PBEsol gives ZnGdPO(112̄0) surface in R3̄m, No. 166 (slab thickness = 3.9 Å) a largest spin moment on one atom of 6.787 μB.
HISS predicts that ZnCaO₂(101̄0) surface in P3₁21, No. 152 (slab thickness = 11.0 Å) has an electron affinity of 1.80 eV.
PBEsol gives AlPtLi₂(110) surface in F4̄3m, No. 216 (slab thickness = 6.4 Å) a surface energy of 1.20 J/m2.
r2SCAN gives AgLaOSe(100) surface in P4/nmm, No. 129 (slab thickness = 4.1 Å) an electron affinity of 3.15 eV.
HSE06 gives AlCdCuS₃(010) surface in Cm, No. 8 (slab thickness = 5.7 Å) a calculated smallest direct gap of 2.424 eV.
SCAN gives a (001) film of ZrO2 (about 8 Å thick, with Se for the outermost O) a calculated smallest direct gap of 1.289 eV.
PBEsol predicts that Mn(Sr)⁰ (site 3 of 3) in FeMn₂Sr₃O₉ in P3m1, No. 156 (45-atom supercell) has a density of states within about 0.4 eV of the Fermi level of 0.192 states/eV per atom, a spin polarisation near the Fermi level of 47.22 %, a net spin moment of the cell of 17 μB and a largest spin moment on one atom of 3.227 μB.
r2SCAN predicts that Oᵢ⁰ in Mo₂Ta₃ in P4/mmm, No. 123 (40-atom supercell) has a density of states within about 0.4 eV of the Fermi level of 0.730 states/eV per atom.
PBEsol gives Pd₂YGe₂(100) surface in I4/mmm, No. 139 (slab thickness = 6.3 Å) a density of states within about 0.2 eV of the Fermi level of 0.776 states/eV per atom.
MACE-MPA-0 (machine-learned potential) gives ordered Sr₀.₅Ca₀.₅PdO₃ in Amm2, No. 38 an energy of formation of -1.57 eV/atom.
r2SCAN gives Ni₃Pd₃FeMn₂ in R32, No. 155 (remark: not the ground state) a net moment of 1.51 μB/atom.
r2SCAN predicts that V(H)⁰ in KPO₂H₂ in C2/c, No. 15 (24-atom supercell) has a calculated gap between filled and empty levels of 2.003 eV.